First-principles data

HSE06-D3(BJ) predicts that the band of the antisymmetric C-H stretch of CH3 bonded to Si (6 modes per cell) at the reacting site before the step O-SiMe3* + SiCl4 → O-SiCl3* + SiMe3Cl (earlier: SiMe3(NMe2) binds at O-H and loses NMe2 as HNMe2) on OH-terminated α-cristobalite SiO₂(101) with 4.9 single Si-OH groups per nm² (cell covering 1.6 square nanometres) (remark: not checked against measurements) has an IR intensity per cell with the field normal to the surface of 12 km/mol.
r2SCAN gives an O atom (bonded to 3 Ga; 2.85 Å from the defect) at an O vacancy (charge +2; the missing O was bonded to 1 In and 2 Ga; nearest metals Ga at 2.4 Å, In at 2.5 Å, Ga at 3.4 Å, In at 3.4 Å and Ga at 3.4 Å) in amorphous In-Ga-Zn oxide (In:Ga:Zn = 2:3:1) (remark: such values missed their lab check; a learned potential made the glass; includes a lasting rearrangement of the glass) a ¹⁷O C_Q of 6.14 MHz and an asymmetry parameter of the nuclear quadrupole interaction of 0.06.